Simulation summary

Crystal, Space group, Theory, Result
NiAs-type cobalt monoantimonide, -, PBEsol, phonon-limited resistivity at 300 K along the best direction 8.73 μΩ cm; ratio of the highest to the lowest resistivity by direction 1.92; phonon-limited resistivity at 77 K by Ziman's formula 1.68 μΩ cm; rise of the phonon-limited resistivity with temperature at 300 K 0.36 % per K; Drude lifetime of the electrons at 300 K 15.6 fs; plasma energy in PBEsol 5.50 eV
Sr2Cu2I, P-6m2, PBEsol, phonon-limited resistivity at 300 K along the best direction 13.18 μΩ cm; ratio of the highest to the lowest resistivity by direction 134.15; phonon-limited resistivity at 77 K by Ziman's formula 3.92 μΩ cm; rise of the phonon-limited resistivity with temperature at 300 K 0.35 % per K; Drude lifetime of the electrons at 300 K 18.3 fs; plasma energy in PBEsol 3.68 eV
C15 ScAl2, Fd-3m, PBEsol, phonon-limited resistivity at 300 K along the best direction 18.88 μΩ cm; ratio of the highest to the lowest resistivity by direction 1.00; phonon-limited resistivity at 77 K by Ziman's formula 1.84 μΩ cm; rise of the phonon-limited resistivity with temperature at 300 K 0.39 % per K; Drude lifetime of the electrons at 300 K 16.5 fs; plasma energy in PBEsol 3.97 eV
PbTaS2, P63/mmc, PBEsol, phonon-limited resistivity at 300 K along the best direction 14.32 μΩ cm; ratio of the highest to the lowest resistivity by direction 2.95; phonon-limited resistivity at 77 K by Ziman's formula 3.43 μΩ cm; rise of the phonon-limited resistivity with temperature at 300 K 0.36 % per K; Drude lifetime of the electrons at 300 K 12.9 fs; plasma energy in PBEsol 4.54 eV
Pd2B, Pnnm, PBEsol, phonon-limited resistivity at 300 K along the best direction 7.55 μΩ cm; ratio of the highest to the lowest resistivity by direction 3.06; phonon-limited resistivity at 77 K by Ziman's formula 2.05 μΩ cm; rise of the phonon-limited resistivity with temperature at 300 K 0.37 % per K; Drude lifetime of the electrons at 300 K 13.6 fs; plasma energy in PBEsol 5.73 eV
B2 NiAl, Pm-3m, PBEsol, phonon-limited resistivity at 300 K along the best direction 5.55 μΩ cm; ratio of the highest to the lowest resistivity by direction 1.00; resistivity at 300 K of a square wire 8 nm wide 15.2 μΩ cm
PdTe, R-3m, r2SCAN, phonon-limited resistivity at 300 K along the best direction 16.52 μΩ cm; ratio of the highest to the lowest resistivity by direction 2.07; phonon-limited resistivity at 77 K by Ziman's formula in r2SCAN 4.35 μΩ cm; rise of the phonon-limited resistivity with temperature at 300 K in r2SCAN 0.343 % per K; Drude lifetime of the electrons at 300 K in r2SCAN 6.8 fs; plasma energy in r2SCAN 5.99 eV
Ac4Sb3Br, Pm-3m, PBEsol, phonon-limited resistivity at 300 K along the best direction 40.34 μΩ cm; ratio of the highest to the lowest resistivity by direction 1.00; phonon-limited resistivity at 77 K by Ziman's formula 8.97 μΩ cm; rise of the phonon-limited resistivity with temperature at 300 K 0.34 % per K; Drude lifetime of the electrons at 300 K 10.2 fs; plasma energy in PBEsol 3.46 eV